First-principles data

crystal; case; method; remark; log10 of the forward rate constant in s⁻¹ (200 °C, per site at unit coverages); log10 of the forward rate constant in s⁻¹ (300 °C, per site at unit coverages); log10 of the forward rate constant in s⁻¹ (400 °C, per site at unit coverages)
silicon-assisted abstraction IrCl₃* + Si* → IrCl₂* + SiCl* on Ir(111) precovered with 7.8 Si per nm²; cell cross-section 1.03 nm^2; harmonic transition-state theory on RPBE//rev-vdW-DF2; "the surface itself rearranges; a pose with a barely broken bond is lower; an adsorbed state may be short-lived; it may split as it lands; only an estimate, as no saddle converged; may be too fast, as any rise to the separated fragments isn't counted"; 12.8; 12.7; 12.7